Computed values

When the (100) YCu₂ surface (Imma) (thickness t = 6.4 Å) is calculated with MACE-MPA-0 (machine-learned potential), the E_surf is 1.17 J m-2. When the (010) GaAlAsP surface (Cm) (thickness t = 11.8 Å) is calculated with GGA-PBEsol, the E_surf is 0.84 J m-2.